## porous organosilicate glass (SiCOH) with two methyl groups to three Si (modelled as Si27C18O45H54), reaction Si-CH3 + HCl → Si-Cl + CH4 of one molecule with one Si-CH3 bond, at one 1.84 Å bond picked for a low product, with the attacked Si bonded to 3 O and 1 C, and the leaving C to 3 H and 1 Si at angles of 110°, 111° and 111° to the bond, with the molecule beside it, before it reacts
r2SCAN+rVV10 results
remark: the glass is a bond-switching model
Bader atomic charge Q of the attacked silicon centre: 3.16 e
atoms-in-molecules (AIM) net charge of the leaving carbon: -0.75 e
Bader charge of the molecule-derived Cl: -0.38 e
Bader charge q(H) of the transferred atom: 0.36 e

## OH-terminated a-MoO3 (4.1 OH/nm²) as a model for molybdenum native oxide, reaction Hacac → acac* + H* (by O-H scission; Hacac = acetylacetone (enol)), 1.46 nm² surface unit cell
HSE06-D3(BJ)//r2SCAN+rVV10 results
remark: r2SCAN+rVV10 missed its lab check on barriers; one patch of a glass that a learned potential made
saddle-point energy relative to the isolated reactants: -0.51 eV

## amorphous In-Ga-Zn oxide (In:Ga:Zn = 1:3:6), O atom (neighbours Ga at 1.82 Å (which has 4 O), Zn at 1.87 Å (4 O), Zn at 1.90 Å (4 O); 2.68 Å from the defect) at interstitial H (charge -1; as H on metal; nearest metals Zn at 1.6 Å, Zn at 1.6 Å, In at 2.7 Å, Zn at 3.1 Å and Zn at 3.2 Å)
DFT (r2SCAN) results
remark: not checked against measurements; a learned potential made the glass; usually not the lowest form at this charge; includes a lasting rearrangement of the glass; without the cell's charged background, about 0.2 eV higher per unit of positive charge; with the core hole its sign may differ
initial-state O 1s core-level shift (CLS) from the mean O binding energy in the defect-free film: -0.74 eV
ΔE_B(O 1s, initial state) with respect to the same site in the defect-free cell: -1.12 eV

## diamond cubic Si (Fd-3m), interstitial Al, net spin 1 μB at charge +2 and 0 μB at charge +1
HISS results
offset ΔQ of the potential energy curve minima for charge states +2 and +1: 0.27 amu^½ Å
maximum atomic displacement between charge states +2 and +1: 0.01 Å

## gas-phase dissociative electron attachment e⁻ + ZnEtI → ZnI⁻ + C2H5
r2SCAN-D4//ωB97X-D3(BJ) results
remark: not checked against measurements
thermochemical threshold at 0 K: 0.38 eV

## am-SiO2 with a surface OH concentration of 4.1 per nm², C atom (in a molecule with no bond to the surface; bonded to O and 2 C; one of 2 alike) of intact adsorbed hexafluoroacetylacetone (enol), 0.69 nm⁻² coverage
r2SCAN on r2SCAN+rVV10 geometries results
remark: one small patch, and a learned potential made the glass; the surface is metastable, as it has a lower form
atoms-in-molecules (AIM) charge on C in the ground state: 0.68 e
final-state Bader charge of C, including the core-hole charge: -0.40 e
number of electrons gained by the adsorbate on core-hole formation from Bader analysis, which overestimates the charge transfer: 0.05
max–min spread in initial-state C 1s chemical shifts among like atoms: 0.13 eV

## hydroxylated HfO2 (monoclinic) (-111), 2.3 terminal + 2.3 bridging OH/nm^2, reaction O-H* + SiMe3(OEt) → O-SiMe3* + EtOH (first ligand exchange), surface cell area 1.31 nm²
r2SCAN+rVV10 results
remark: this method missed its lab check on barriers; a higher saddle may lie on the way; other bonds change too
activation energy from an intermediate: 0.88 eV
energy of the transition state above the separated reactants: -0.54 eV
activation energy of the reverse reaction starting from an intermediate: 0.77 eV
energetic span δE, max(E_j − E_i) with state j after state i, desorption included: 1.12 eV

## half-monolayer (2×1) phase of O in triply coordinated sites on Mo(110), O atom (in CO; bonded to C) of reacted tricarbonyl(2,3-dimethylbutadiene)ruthenium (split into C8H10O2Ru (on Mo and O) and CO (on Mo)), 0.89 nm⁻² coverage
r2SCAN+rVV10 results
remark: other products may be lower
O-C bond distance: 1.17 Å
height relative to the topmost heavy atom of the surface before adsorption: 1.6 Å

## organosilicate glass (SiCOH) with CH3/Si = 1 (Si22C22O33H66 model), one CO molecule, in the limiting constriction of one cell, whose centre lies 1.76 Å from the nearest atom of the undistorted network, shortest contact 2.34 Å for O···H
r2SCAN+rVV10 results
remark: the glass is a bond-switching model
hop distance over the barrier: 6.1 Å
max net atomic shift over the hop (glass atoms only): 1.3 Å
single-hop migration barrier from the shallower site (coarser settings): 0.18 eV
E_m of that single hop from its lower-energy site (coarser settings): 0.40 eV

## intermediate in the gas-phase ligand metathesis ZrF4 + Al(C2H5)3 → Zr(C2H5)F3 + Al(C2H5)2F, singlet state, old and new bonds both present
ωB97X-D3(BJ) results
S − ΣS(free reactants) at 298 K, 1 bar: -185.2 J/(mol K)
d(Zr–Al) of the additional bond between the reactants: 2.70 Å
bond order (Mayer) of the additional Zr···Al bonding interaction between the reactants: 0.16
d(Zr–C) of the additional bond between the reactants: 2.61 Å
bond order (Mayer) of the additional Zr···C bonding interaction between the reactants: 0.33
net Hirshfeld charge on the first reactant moiety: -0.21 e

## amorphous InGaZnO4 cooled from the melt at 3 K/ps, In atom (neighbours O at 2.14, 2.14, 2.17, 2.20 and 2.23 Å; nearest metal Zn at 3.13 Å; 2.63 Å from the defect) at interstitial H (charge +1; as a hydroxyl; nearest metals Ga at 2.3 Å, Ga at 2.4 Å, In at 2.6 Å, Ga at 3.0 Å and Ga at 3.0 Å)
LAK ΔSCF on r2SCAN geometries results
remark: not checked against measurements; a learned potential made the glass; without the cell's charged background, about 0.2 eV higher per unit of positive charge
In 3d core-level binding energy shift relative to the In average in the defect-free film: 0.60 eV

## Si2H6* → SiH3SiH2* + H* on Si-terminated C54-TiSi2(111) with preadsorbed CH3CH(CH3)O at 4.4 nm⁻², 1.36 nm² surface supercell
optB88-vdW//rev-vdW-DF2 results
remark: not checked against measurements; the surface itself rearranges; the layer rearranges into a lower form than its reference; an adsorbed state may be short-lived; the layer rearranges into a higher form than its reference, and a lower one may exist; the layer has a lower arrangement that the search missed; the search may have missed a lower arrangement of the layer
energy of reaction with all species adsorbed separately: 0.47 eV

## the transition state of the gas-phase ligand exchange WH2Cp2 + AlCl3 → WH2CpCl + AlCpCl2, singlet path, step 1 of 2
ωB97X-D3(BJ) results
length of the W–C bond that is cleaved in the reaction: 2.20 Å
Mayer bond order of the W–C bond broken in the reaction: 2.42
length of the Al–Cl bond that is cleaved in the reaction: 2.17 Å
Mayer bond order of the Al–Cl bond broken in the reaction: 0.88
W-Cl bond distance (bond that forms during the reaction): 3.04 Å
Mayer bond index of the W-Cl bond that the reaction creates: 0.30

## attack of HF2⁻ in water that cleaves the Si–N bond at the SiH-NH corner of a Si4(NH)6 cage (a model of silicon nitride with the other corners H-capped), associative attack at 1 molar etchant, with 3 more water molecules included explicitly
PBE0-D3(BJ)/SMD//B3LYP-D4 results
remark: this method missed its lab check; ωB97M-V's Si-N barriers are far below those from measured etch rates
ΔG‡(25 °C, largest rise from reactants or any earlier minimum): 35.9 kJ/mol
per-bond log10 TST rate (rate in s⁻¹) for 1 M etchant at T = 25 °C: 6.5

## amorphous In-Ga-Zn oxide (In:Ga:Zn = 1:2:1), O atom (bonded to 2 In and 1 Ga; to 2 In and 2 Ga without the defect; 2.52 Å from the defect) at interstitial H (charge -1; as a hydroxyl; nearest metals Ga at 2.4 Å, In at 2.5 Å, Ga at 2.8 Å, Ga at 2.9 Å and In at 3.0 Å)
HSE06 on r2SCAN geometries results
remark: such values missed their lab check; a learned potential made the glass; it may ionize in a larger cell; metals trap two of the electrons, and in HSE06 such forms are almost never as stable as charge +1; includes a lasting rearrangement of the glass
¹⁷O quadrupole coupling constant (C_Q): 4.84 MHz

## Si-Si bond cleavage in Si(SiH3)2(OH)-SiH3 (a cluster model of silicon) by HF2⁻ in aqueous solution, associative attack at 1 molar etchant, with 6 more water molecules included explicitly
PBE0-D3(BJ)/SMD//B3LYP-D4 results
remark: this method missed its lab check; the change with temperature is unreliable
per-bond log10 TST rate (rate in s⁻¹) for 1 M etchant at T = 80 °C: -1.5

## AlCl3 adsorbed on fluorinated hexagonal La2O3(0001), with 15.0 F per nm², not dissociated, surface concentration 0.83E14 cm-2
ωB97M-V//r2SCAN+rVV10 results
remark: not checked against measurements; one of several forms of this termination; counts from the monomer, though the vapour can be largely dimers; the surface is metastable, as it has a lower form; a bond of the surface opens
adsorption energy, negative when adsorption is favourable: -2.49 eV

## reaction BF3(NH3)(g) → BF2(NH3)(g) + F(g)
ωB97M-V//ωB97X-D3(BJ) results
remark: not checked against measurements
BDE(0 K): 7.42 eV

## gas-phase oxidative addition CoCp(CO) + NH3 → CoH(NH2)Cp(CO)
ωB97M-V//ωB97X-D3(BJ) results
Eckart tunneling correction factor for the highest transition state on the singlet pathway at 100 °C: 1.8
Eckart tunneling correction factor for the highest transition state on the singlet pathway at 200 °C: 1.5
Eckart tunneling correction factor for the highest transition state on the singlet pathway at 300 °C: 1.3
Eckart tunneling correction factor for the highest transition state on the singlet pathway at 400 °C: 1.2

## bond scission in Mo(HF)NF3* to give MoNF3* and HF* on a β-Mo2N(001) slab terminated by Mo and N atoms
harmonic transition-state theory on r2SCAN+rVV10//rev-vdW-DF2 results
remark: the same calculation in rev-vdW-DF2 missed its lab check on barriers; a lower minimum than the products' lies just after the saddle
300 °C reverse rate constant per site at unit coverages, log10(k/s⁻¹): 9.3

## reaction 3/2 RuSi(s) + Ru(dmbd)(CO)3(g) → 3/2 SiO2(s) + 5/2 Ru(s) + 13/2 C(s) + 5/2 CH4(g), dmbd: 2,3-dimethylbutadiene
RPBE//rev-vdW-DF2 results
remark: this method missed its lab check, putting depositions too far uphill
reaction energy without zero-point or thermal corrections: -6.71 eV
Gibbs free energy of reaction at 200 °C and 1 bar partial pressure of each gas: -6.89 eV
Gibbs free energy of reaction at 300 °C and 1 bar partial pressure of each gas: -6.92 eV
Gibbs free energy of reaction at 400 °C and 1 bar partial pressure of each gas: -6.93 eV

## reaction GaH2(g) → GaH(g) + H(g)
B2GP-PLYP-D3(BJ)//ωB97X-D3(BJ) results
remark: not checked against measurements
BDE(0 K): 1.63 eV

## amorphous indium-gallium oxide (2:1 In:Ga), O atom (bonded to 2 In and 1 Ga; 3.26 Å from the defect) at an O vacancy (charge 0; the missing O was bonded to 2 In and 1 Ga; nearest metals In at 1.5 Å, In at 1.8 Å, Ga at 1.9 Å, Ga at 3.5 Å and In at 3.6 Å)
HSE06 on r2SCAN geometries results
remark: such values missed their lab check; a learned potential made the glass
¹⁷O quadrupole coupling constant (C_Q): 4.69 MHz

## gas-phase dissociative ionization e⁻ + ZrCl3(NHMe) → ZrCl3⁺ + NHMe + 2 e⁻
PBE0-D3(BJ)//ωB97X-D3(BJ) results
remark: not checked against measurements
thermochemical threshold at 0 K: 11.75 eV

## V_O near the m-HfO2(001)/a-SiO2 interface, 6.0 Å into the amorphous SiO2 from interface 1, total charge 0, reaction: Si-Si + a free H atom → Si• + H-Si, or a bridge of H
LC-ωPBE + transition-state theory with a kT/h prefactor results
remark: one path at one site in one model; not checked against measurements
log10 k_−1 (k_−1 in s⁻¹, reverse step, ZPE-corrected) at 125 °C: 7.0
log10 k_−1 (k_−1 in s⁻¹, reverse step, ZPE-corrected) at 400 °C: 9.7

## ZrI4 adsorbed on hydroxylated α-Al2O3(0001), with 15.3 bridging OH per nm², coverage 0.73 per nm², intact
rev-vdW-DF2//r2SCAN+rVV10 results
remark: not checked against measurements
adsorption energy, negative when adsorption is favourable: -2.55 eV

## aqueous conversion of [Cu(NO2)(H2O)5]⁺ (octahedral, doublet, ligand bound by 1 N) to [Cu(NO2)(H2O)4]⁺ (square pyramidal, doublet, ligand bound by 1 N), balanced by liquid water; ligand, in any protonation state: nitrite
ωB97M-V/SMD//B3LYP-D4 with no outer waters results
remark: not checked against measurements
standard-state Gibbs free energy change (25 °C): 0.2 kJ/mol

## CaF2 (Fm-3m), interstitial C
DD-RSH-CAM results
remark: a lower state may be missing; this method missed its lab check
lowest value of q among the stable charge states: -4 e

## dissociation of gaseous TaCl2(NH2) into TaCl2 and NH2
r2SCAN-D4//ωB97X-D3(BJ) results
remark: not checked against measurements; a ground state's spin is unsure
BDE(0 K): 4.39 eV

## the aqueous cleavage of the Ga-O bond of [Ga(H2O)5-OH2]³⁺ by water, 3 further explicit waters, in pure water, water exchange
ωB97M-V/SMD//B3LYP-D4 results
remark: this method missed its lab check; continuum solvation is poor at so high a charge; ωB97M-V's barriers on metals are below measured ones
ΔG‡(25 °C, largest rise from reactants or any earlier minimum): 52.5 kJ/mol
log10 of the per-bond transition state theory rate in s⁻¹ at 25 °C in pure H2O: 3.6

## the gas-phase reaction InH2(NMe2) → InH3 + MeN=CH2
PBE0-D3(BJ) results
remark: not checked against measurements
ΔH_rxn at 298 K: 120.8 kJ/mol
ΔrS(298 K, 1 bar): 151 J/(mol K)

## La on Zr's site in a stack of monoclinic ZrO2(010) between TiN(001) electrodes with 5.5 more O per nm², 2.8 Å from the electrode's outer plane at interface 1, at a site bonded to 7 O, 9.2×10¹³ per cm²
DFT (PBEsol) results
remark: one site in one model; includes a wider rearrangement of the stack; another form of the defect shifts it differently; only its sign was checked against measurements
ΔSBH for electrons (positive = increase in effective work function): 0.23 eV